Q: What does HSE06-D3(BJ)//r²SCAN+rVV10 give for the etch step (*Si)SiCl3 → *SiCl + SiCl2(g) (SiCl2 leaving; once the site has reacted with 2 HCl) on Si(111) with a full layer of H, one on each top Si atom (cell area 1.15 nm²) (remark: r2SCAN+rVV10 missed its lab check on barriers)?
A: The kinetic barrier is 1.86 eV, the backward barrier from the adsorbed product state is 0.41 eV and the overall barrier including desorption (largest rise from any state to a later one) is 1.95 eV.

Task: estimate the rev-vdW-DF2//r²SCAN+rVV10 result for the etch step (*O)3SiF + ClF3(g) → (*O)2SiF2 + *OClF2 (ClF3 breaking the Si-O back bond) on α-cristobalite SiO2(101) with 4.9 F per nm² (1.63 nm² cell) (remark: r2SCAN+rVV10 missed its lab check on barriers; a lower path may exist).
Answer: barrier height ΔE‡ above the adsorbed pre-reaction complex 0.71 eV, energy of the transition state with respect to the infinitely separated reactants 0.42 eV and ΔE‡_overall (maximum of E$_j$ − E$_i$ with state j after state i) 0.71 eV